| compound | space group | method | bulk modulus [GPa] | expt. |
|---|---|---|---|---|
| W5Nb3 | R32 | PET-OMat-S (machine-learned potential) | 231 | - |
| MoPt | Pmma | DFT (PBEsol) | 307 | - |
| MoTaW2 | #99 | EAM (force field) | 261 | - |
| ZnO | - | DFT (PBEsol) | 146 | bulk modulus = 139.4 GPa (wurtzite) |